[harmonic transition-state theory on RPBE//rev-vdW-DF2] surface reaction Rh(CH₃CH(CH₂)CH₃)Cl₂(ads) + H(ads) → RhCl₂(ads) + CH₃CH(CH₃)CH₃(ads) on Al/Rh-terminated RhAl(110): log10 of the forward rate constant in s⁻¹ at 200 °C, per site at unit coverages = 4.8, log10 of the forward rate constant in s⁻¹ at 300 °C, per site at unit coverages = 6.4, log10 of the forward rate constant in s⁻¹ at 400 °C, per site at unit coverages = 7.5, log10 of the reverse rate constant in s⁻¹ at 300 °C, per site at unit coverages = -0.2
[harmonic transition-state theory on RPBE//rev-vdW-DF2] elementary step PH* → H* + P* on the Ru/Si-terminated (110) surface of RuSi in the CsCl structure: log10(k1/s⁻¹), forward step, T = 200 °C = 12.9, log10(k1/s⁻¹), forward step, T = 300 °C = 13.0, log10(k1/s⁻¹), forward step, T = 400 °C = 13.0, log10 of the reverse rate constant in s⁻¹ at 300 °C, per site at unit coverages = 11.9
[harmonic transition-state theory on r²SCAN+rVV10//rev-vdW-DF2] reaction Ru(C₂H₅)* + O* → Ru(C₂H₄)* + OH* on the Ru(101̄1) surface (remark: the same calculation in rev-vdW-DF2 missed its lab check on barriers): log10 of the forward rate constant in s⁻¹ at 200 °C, per site at unit coverages = 2.9, log10 of the forward rate constant in s⁻¹ at 300 °C, per site at unit coverages = 4.5, log10 of the forward rate constant in s⁻¹ at 400 °C, per site at unit coverages = 5.6, log10 of the reverse rate constant in s⁻¹ at 300 °C, per site at unit coverages = 6.4
[harmonic transition-state theory on optB88-vdW//rev-vdW-DF2] MoO(NH₂)Cl₄* dissociation to MoO(NH)Cl₄* and H* on the Mo/N termination of β-Mo₂N(001) (remark: the same calculation in rev-vdW-DF2 missed its lab check on barriers): log10(k1/s⁻¹), forward step, T = 200 °C = 2.0, log10(k1/s⁻¹), forward step, T = 300 °C = 3.9, log10(k1/s⁻¹), forward step, T = 400 °C = 5.3, log10 of the reverse rate constant in s⁻¹ at 300 °C, per site at unit coverages = 3.8
[harmonic transition-state theory on r²SCAN+rVV10//rev-vdW-DF2] bond scission of adsorbed Mo(CH₃)Cl₂ that gives Mo(CH₃)Cl* and Cl* on molybdenum (110) (remark: the same calculation in rev-vdW-DF2 missed its lab check on barriers): log10(k1/s⁻¹), forward step, T = 200 °C = 11.5, log10(k1/s⁻¹), forward step, T = 300 °C = 11.7, log10(k1/s⁻¹), forward step, T = 400 °C = 11.9, log10 of the reverse rate constant in s⁻¹ at 300 °C, per site at unit coverages = 4.9
[harmonic transition-state theory on r²SCAN+rVV10//rev-vdW-DF2] Al(N(CH₃)₂)3F* → Al(N(CH₃)₂)2F* + N(CH₃)₂* on the Al/Ir-terminated IrAl(110) surface (remark: the same calculation in rev-vdW-DF2 missed its lab check on barriers): log10(k1/s⁻¹), forward step, T = 200 °C = 7.4, log10(k1/s⁻¹), forward step, T = 300 °C = 8.4, log10(k1/s⁻¹), forward step, T = 400 °C = 9.1, log10 of the reverse rate constant in s⁻¹ at 300 °C, per site at unit coverages = 3.0
[harmonic transition-state theory on rev-vdW-DF2] reaction Ir(acac)(CO)2* + O* → Ir(acac)(CO)* + CO2* on Ir(211), acac: acetylacetonate (remark: this method missed its lab check on barriers; only an estimate, as no saddle converged): log10 of the forward rate constant in s⁻¹ at 200 °C, per site at unit coverages = -7.1, log10 of the forward rate constant in s⁻¹ at 300 °C, per site at unit coverages = -3.7, log10 of the forward rate constant in s⁻¹ at 400 °C, per site at unit coverages = -1.3, log10 of the reverse rate constant in s⁻¹ at 300 °C, per site at unit coverages = 3.0
[harmonic transition-state theory on r²SCAN+rVV10//rev-vdW-DF2] the reaction SiH2OC(CH3)(CHC(CH3)(O))* → SiHOC(CH3)(CHC(CH3)(O))* + H* on Si-terminated CoSi2(111) (remark: the same calculation in rev-vdW-DF2 missed its lab check on barriers; no saddle, as the path falls straight to the products): log10(k1/s⁻¹), forward step, T = 200 °C = 11.0, log10(k1/s⁻¹), forward step, T = 300 °C = 11.4, log10(k1/s⁻¹), forward step, T = 400 °C = 11.7, log10 of the reverse rate constant in s⁻¹ at 300 °C, per site at unit coverages = 7.6